Q: What does r2SCAN meta-GGA give for YCu3Si2 (C2/m, No. 12)?
A: The Re(ε) at 633 nm is -0.29 and the imaginary part of the dielectric constant at a wavelength of 633 nm is 12.

Q: What does r²SCAN+rVV10 give for Tl2TcI4Br2 (C2/m, No. 12)?
A: The Tc–Br nearest-neighbor distance is 2.51 Å, the Tc–I nearest-neighbor distance is 2.73 Å and the Tl–Br nearest-neighbor distance is 3.34 Å.